Task: estimate the PBE+D3(BJ) result for neutral Cu at an interstitial site in Ba3BAsO3 in P6_3/mmc (calculated in a cell of 32 atoms).
Answer: theoretical gap between filled and empty levels 0.000 eV

Task: estimate the vdW-DF-cx result for neutral Ga on the As site (next to 3 Ga and 1 In) in In2Ga2SbAs3 in R3m (calculated in a cell of 32 atoms).
Answer: theoretical gap between filled and empty levels 0.000 eV

Task: estimate the PBEsol result for a neutral Ge vacancy (site 4 of 6) in Sn5SiGe6 in P3m1 (36-atom cell).
Answer: theoretical gap between filled and empty levels 0.000 eV

Q: What does RPBE give for a neutral Mo vacancy in WMoSe2Te2 in P3m1 (calculated in a cell of 24 atoms)?
A: The theoretical gap between filled and empty levels is 0.000 eV.

Q: What does PBE give for a Ti substitutional on Zr in HfZrSi2S2 in P4mm (1/4 substitution)?
A: The theoretical gap between filled and empty levels is 0.000 eV.

Task: estimate the PBEsol result for P substituting for Si (site 1 of 5) in Ge7Si5 in R3 (1 in 10).
Answer: theoretical gap between filled and empty levels 0.000 eV

Task: estimate the optB88-vdW result for Sc2AlN3 in P4/nmm.
Answer: theoretical gap between filled and empty levels 0.121 eV

Q: What does HSE06@PBE give for a N substitutional on Se in Na2ZnSe2 in Ibam (12.5% N doping)?
A: The theoretical gap between filled and empty levels is 1.612 eV, the net spin moment of the cell is 1 μB and the largest spin moment on one atom is 0.262 μB.